Calculated properties

La4GaSiN (Cmcm, no. 63); r²SCAN; per-atom electron population of the occupied Ga(4p) states 2.3; occupied Ga 4p band centre relative to EF -1.03 eV; per-atom electron population of the occupied Si(3p) states 3.1; occupied Si 3p band centre relative to EF -1.63 eV; per-atom electron population of the occupied N(2p) states 3.8; occupied N 2p band centre relative to EF -3.17 eV
BaPd2Bi2 (P2_1/m, no. 11); r2SCAN+rVV10; K0 72 GPa
V4O5(AsO4)2 (P1, no. 1); r²SCAN; [1−10]-direction electron mass 0.92 m_e
AlB12H12 (P-1, no. 2); HSE; calculated energy band gap 2.00 eV
SnV4O12 (C2, no. 5); GW (G0W0@r2SCAN); calculated direct gap Eg^dir 4.95 eV; quasiparticle renormalization factor Z at the VBM 0.72; quasiparticle renormalization factor Z at the CBM 0.75; calculated band gap in the presence of spin-orbit coupling 4.88 eV; calculated Eg^dir (with SOC) 4.94 eV
BaSr6Ir (C2/c, no. 15); r²SCAN; rigidity modulus 7.1 GPa; tensile modulus 17.8 GPa; Poisson's ratio (μ) 0.25; D_calc 3.45 g/cm^3; B 11.8 GPa; universal anisotropy index (5G_V/GR + KV/KR − 6) 0.50
Sc2MgHf (R-3m, no. 166); r²SCAN; abs(CQ) for Hf 1256 MHz; highest Hf NQR frequency 269 MHz
CdInGaTe2Se2 (C2, no. 5); r2SCAN+rVV10; E_f -0.58 eV per atom
Ca2Bi2O7 (Imma, no. 74); GW (G0W0@r2SCAN); calculated direct gap Eg^dir 2.16 eV; quasiparticle renormalization factor Z at the VBM 0.73; quasiparticle renormalization factor Z at the CBM 0.78; calculated band gap in the presence of spin-orbit coupling 2.18 eV; calculated Eg^dir (with SOC) 2.18 eV
C8H17N3O4S2 (P2_1, no. 4); r2SCAN+rVV10; electron band mass 8.60 m_e
C8H18N4O5 (C2, no. 5); r2SCAN+rVV10 shifted to the HSE06 gap; static index of refraction (electronic only) 1.62; high-frequency dielectric constant 2.64; n(589 nm) 1.64; optical birefringence (λ → ∞) 0.076; birefringence at a wavelength of 589 nm 0.081; νd 48
post-perovskite MgGeO3 (Cmcm); r²SCAN; abs(CQ) for Ge 8.16 MHz; highest Ge NQR frequency 1.34 MHz